Simulation summary

- K2TeCl3Br3 (R3m, No. 160): r2SCAN+rVV10 computed band gap 2.31 eV
- thortveitite-type Y2Si2O7, +1.6% [001] uniaxial strain: GW (G0W0 from PBE) computed minimum vertical band gap 6.915 eV
- HfSn2SSe5, 2D form, biaxial in-plane strain ε = +0.75%: DFT-LDA electron affinity 5.77 eV
- hcp Al, applied [1-100]–[11-20] shear of +1.5%: DFT (PBEsol) (remark: without LO-TO splitting) ω_max(Γ) 319 cm⁻¹